zinc blende Al0.67Sc0.33N with Zn on 4.17% of the cation sites and Hf on 4.17% of the cation sites, stress-free, one quasi-random Al28Sc16Hf2Zn2N48 cell | r2SCAN+rVV10 | effective CN of Hf: 4.0 | average bond length of Hf: 2.041 angstrom | effective CN of N: 3.8 | average bond length of N: 1.961 angstrom